First-principles data

crystal; space group; system; functional; result; experimental value
silica; P1; -; DFT (PBEsol); "lowest optical phonon frequency at Γ (imaginary shown as negative) 50.42 cm-1; ε_∞ (isotropic average) 2.051; n_avg (long-wavelength limit, mean over directions) 1.432"; "SiO2 (amorphous): refractive index 1.46 (infrared); SiO2 (α-quartz, P3121): electronic permittivity 2.4"
WC-type niobium nitride; P-6m2; +1% biaxial strain in the (0001) plane; optB88-vdW; lowest optical phonon frequency at Γ (imaginary shown as negative) 498.8 cm-1; -
β-gallium(II) sulfide; -; -1.5% biaxial strain in the (0001) plane; MACE-MPA-0+D3(BJ) (machine-learned potential); lowest optical phonon frequency at Γ (imaginary shown as negative) 24.51 cm-1; -
NbSi; Cmmm; -; DFT (PBE); lowest optical phonon frequency at Γ (imaginary shown as negative) -82.88 cm-1; -
MgZn4SnO6; P3m1; -; MACE-MPA-0 (machine-learned potential); lowest optical phonon frequency at Γ (imaginary shown as negative) 14.73 cm-1; -
CSi2O6; C222; -; DFT (PBE); "lowest optical phonon frequency at Γ (imaginary shown as negative) -141.1 cm-1; ε_∞ (isotropic average) 2.571"; -
B2 nickel monoaluminide; -; +0.8% biaxial strain in the (111) plane; PET-OMat-S (machine-learned potential); lowest optical phonon frequency at Γ (imaginary shown as negative) 280.7 cm-1; -
anatase TiO2; I41/amd; -; DFT (PBE); "lowest optical phonon frequency at Γ (imaginary shown as negative) 119.1 cm-1; ε_∞ (isotropic average) 6.716; n_avg (long-wavelength limit, mean over directions) 2.591; birefringence (n_e − n_o) -0.107"; electronic permittivity 6.25 (anatase, single crystal, from square of refractive index), refractive index 2.6 (anatase, at 589 nm, single listed index), size of the birefringence 0.073 (anatase, at 589 nm)
In2SbP; P-4m2; -; SevenNet-l3i5 (machine-learned potential); lowest optical phonon frequency at Γ (imaginary shown as negative) 56.01 cm-1; -
BiSc2GaN4; C2/m; -; PET-OMAD-S (machine-learned potential); lowest optical phonon frequency at Γ (imaginary shown as negative) -138.6 cm-1; -
magnesium tin nitride; P3m1; -; PET-OMAD-S (machine-learned potential); lowest optical phonon frequency at Γ (imaginary shown as negative) 128.7 cm-1; -
Ga4N3P; P-43m; on the lattice of Al4N3P; DFT (PBEsol); lowest optical phonon frequency at Γ (imaginary shown as negative) 146.0 cm-1; -
AgScO2; I4_1/amd; -; DFT (PBEsol); "lowest optical phonon frequency at Γ (imaginary shown as negative) -29.30 cm-1; ε_∞ (isotropic average) 6.652; n_avg (long-wavelength limit, mean over directions) 2.579"; -
wurtzite gallium antimonide; -; -; PBEsol+D3(BJ); lowest optical phonon frequency at Γ (imaginary shown as negative) 32.01 cm-1; -
bismuth antimonate; Cmmm; at 8 GPa; SevenNet-l3i5+D3(BJ) (machine-learned potential); lowest optical phonon frequency at Γ (imaginary shown as negative) -37.05 cm-1; -
Zn2N; R-3m; -; DFT (LDA); lowest optical phonon frequency at Γ (imaginary shown as negative) 161.5 cm-1; -